Computed values

- Tl3Sb [R-3c]: DFT-PBEsol Allen–Dynes logarithmic average frequency 4.5 meV, London penetration depth λ_L in the clean limit 55 nm, superconducting coherence length in the clean limit 182 nm, superconducting gap variation over the Fermi surface 44 %, λ_ep⟨(ħω)²⟩ 34 meV², μ₀H_c(0 K) 23 mT